formula	case	theory	remark	result
CO adsorbed on hydroxylated hexagonal La2O3(0001), with 10.0 OH per nm²	coverage 0.83 per nm², intact	RPBE-D3//r²SCAN+rVV10	not checked against measurements; one of several forms of this termination; the surface is metastable, as it has a lower form	Ead (negative values indicate attraction to the surface) -0.18 eV
AlCl3 on the fluorinated rutile SnO2(110) surface carrying 4.7 terminal and 4.7 bridging F atoms per nm²	associative (non-dissociative) adsorption at 0.78 nm⁻²	HSE06-D3//r²SCAN+rVV10	not checked against measurements; the gap nearly closes, so it's sensitive to the cell and method; depends on the slab's thickness; counts from the monomer, though the vapour can be largely dimers; at best metastable, as a reacted form is lower in r2SCAN+rVV10	Ead (negative values indicate attraction to the surface) -1.32 eV
AlCl3 on Al/Ni-terminated NiAl(110)	-	RPBE//rev-vdW-DF2	the same calculation in rev-vdW-DF2 missed its lab check	adsorption energy, with more negative values meaning stronger binding -0.78 eV; formation energy w.r.t. Al(s) + HCl(g) + H2(g) -3.67 eV
AlMe2(OiPr) adsorbed on bare monoclinic HfO2(-111)	coverage 0.76 per nm², intact	ωB97M-V//r²SCAN+rVV10	not checked against measurements; counts from the monomer, though the vapour can be largely dimers	Ead (negative values indicate attraction to the surface) -3.61 eV
TiCl4* on Si-terminated TiSi2(021) (C49 phase, cell with a < c < b)	-	optB88-vdW//rev-vdW-DF2	the same calculation in rev-vdW-DF2 missed its lab check	adsorption energy, with more negative values meaning stronger binding -0.56 eV; formation energy w.r.t. Ti(s) + HCl(g) + H2(g) -5.62 eV
HfCl4 adsorbed on the bare (111) surface of Si in a (2×2) adatom plus rest-atom reconstruction	associative (non-dissociative) adsorption at 0.65 nm⁻²	RPA+rSE@PBEsol//r²SCAN+rVV10	not checked against measurements; partly dissociated, with a bond stretched by over 18%; at best metastable, as a reacted form is lower in r2SCAN+rVV10	Ead (negative values indicate attraction to the surface) -1.43 eV
HCN on C-precovered Ir(111) (3.9 C/nm²)	surface cell area 1.03 nm²	rev-vdW-DF2	this method missed its lab check on clean surfaces; the search may have missed a lower arrangement of the layer	adsorption energy, with more negative values meaning stronger binding -1.03 eV; change in adsorbate binding energy from the clean surface (positive = weakened, negative = strengthened) 0.38 eV
(CH3)2NNH2 on Rh(111)	-	rev-vdW-DF2	this method missed its lab check	adsorption energy, with more negative values meaning stronger binding -1.70 eV; reaction energy to form it from the gases CH4, NH3 and H2 1.69 eV
Br2 on hydroxylated monoclinic ZrO2(-111) with 4.5 bridging OH per nm²	associative (non-dissociative) adsorption at 0.75 nm⁻²	r²SCAN+rVV10	not checked against measurements; a bond of the surface opens	Ead (negative values indicate attraction to the surface) -0.87 eV
O2 on 1 ML H-capped 4H-SiC(0001) (one H atop each top Si)	associative (non-dissociative) adsorption at 1.02 nm⁻²	r²SCAN+rVV10	not checked against measurements; at best metastable, as a reacted form is lower in r2SCAN+rVV10	Ead (negative values indicate attraction to the surface) -0.08 eV
MoF5 adsorbed on Mo(110)	-	rev-vdW-DF2	this method missed its lab check; some starts fell apart, so it may be short-lived	adsorption energy, with more negative values meaning stronger binding -4.00 eV; formation energy w.r.t. Mo(s) + HF(g) + H2(g) -4.62 eV
CH4 on amorphous SiO2 bearing 2.1 nm⁻² –OSi(CH3)3 and 2.1 nm⁻² OH	associative (non-dissociative) adsorption at 0.69 nm⁻²	r²SCAN+rVV10	not checked against measurements; one small patch, and a learned potential made the glass; the surface is metastable, as it has a lower form	Ead (negative values indicate attraction to the surface) -0.19 eV
methanol adsorbed on clean In0.5Ga0.5As(110)	associative (non-dissociative) adsorption at 0.69 nm⁻²	r²SCAN+rVV10	this method missed its lab check; the alloy is an ordered stand-in	Ead (negative values indicate attraction to the surface) -1.03 eV
EtSH adsorbed on bare β-Si3N4(0001)	associative (non-dissociative) adsorption at 0.67 nm⁻²	rev-vdW-DF2//r²SCAN+rVV10	not checked against measurements; the surface is metastable, as it has a lower form; at best metastable, as a reacted form is lower in r2SCAN+rVV10	Ead (negative values indicate attraction to the surface) -1.82 eV
NH2 on hydroxylated w-ZnO(0001) with 5.6 bridge-bonded OH per nm²	associative (non-dissociative) adsorption at 0.92 nm⁻²	r²SCAN+rVV10	not checked against measurements; the gap nearly closes, so it's sensitive to the cell and method; the slab has an unscreened polarization field	Ead (negative values indicate attraction to the surface) -0.93 eV
N2H4 bound to hydroxylated α-Al2O3(0001), areal density of bridging OH 15.3/nm²	associative (non-dissociative) adsorption at 0.73 nm⁻²	r²SCAN+rVV10	not checked against measurements	Ead (negative values indicate attraction to the surface) -0.68 eV
SiMe3Cl adsorbed on bare anatase TiO2(101)	associative (non-dissociative) adsorption at 0.86 nm⁻²	RPBE-D3//r²SCAN+rVV10	not checked against measurements; at best metastable, as a reacted form is lower in r2SCAN+rVV10	Ead (negative values indicate attraction to the surface) -0.66 eV
AlMe2Cl adsorbed on fluorinated bixbyite Y2O3(111), with 3.1 bridging F per nm²	associative (non-dissociative) adsorption at 0.52 nm⁻²	RPA@PBEsol//r²SCAN+rVV10	not checked against measurements; counts from the monomer, though the vapour can be largely dimers	Ead (negative values indicate attraction to the surface) -2.77 eV
CH3I on the silicon-terminated PtSi(011) surface, Miller index referred to axes b < a < c	-	r²SCAN+rVV10//rev-vdW-DF2	the same calculation in rev-vdW-DF2 missed its lab check	adsorption energy, with more negative values meaning stronger binding -0.66 eV; reaction energy to form it from the gases CH4, HI and H2 0.07 eV
AlMe3 on Cl-terminated Ge(100)-(2×1) with one Cl per dimer atom	associative (non-dissociative) adsorption at 0.78 nm⁻²	RPBE-D3//r²SCAN+rVV10	not checked against measurements; counts from the monomer, though the vapour can be largely dimers; at best metastable, as a reacted form is lower in r2SCAN+rVV10	Ead (negative values indicate attraction to the surface) -0.31 eV
atomic F adsorbed on W(110), with half a layer of O in threefold hollows (2×1)	coverage of 0.88 × 10¹⁴ cm⁻²	rev-vdW-DF2	not checked against measurements	Ead (negative values indicate attraction to the surface) -4.92 eV; E_ads (vs. ½ F2) -3.74 eV
atomic N on AlN(0001) with NH2 on 75% and NH3 on 25% of the top Al atoms	coverage of 1.00 × 10¹⁴ cm⁻²	rev-vdW-DF2//r²SCAN+rVV10	not checked against measurements; the slab has an unscreened polarization field; at best metastable, as a reacted form is lower in r2SCAN+rVV10	Ead (negative values indicate attraction to the surface) -1.26 eV; E_ads (vs. ½ N2) 3.90 eV
atomic H adsorbed on amorphous Si2N2O with 1.7 NH2, 3.4 OH and 3.4 NH per nm²	coverage of 0.85 × 10¹⁴ cm⁻²	rev-vdW-DF2//r²SCAN+rVV10	not checked against measurements; one small patch, and a learned potential made the glass; the surface is metastable, as it has a lower form	Ead (negative values indicate attraction to the surface) -0.19 eV; E_ads (vs. ½ H2) 2.24 eV
SiH(NMe2)3 adsorbed on bare Ti(0001)	coverage 0.84 per nm², intact	vdW-DF2	the same calculation in r2SCAN+rVV10 missed its lab check; at best metastable, as a reacted form is lower in r2SCAN+rVV10	Ead (negative values indicate attraction to the surface) -0.92 eV